Calculated properties

crystal  symmetry  case  functional  result
Au2SnCuIn2  C2  -  PBEsol  density of electronic states g(E) within roughly 0.2 eV on either side of the Fermi level 0.360 states/eV per atom; isotropically averaged Drude plasma energy 6.451 eV; orientationally averaged ρλ figure of merit 11.39 10⁻¹⁶ Ω m²
cubic NbRu2In  Fm-3m  same cell size and shape as HfRu2In  PBEsol+DMFT  long-time d-shell moment in the paramagnet (maximum over sites) 0.000 Bohr magnetons; largest instantaneous d-shell moment m_inst 1.654 Bohr magnetons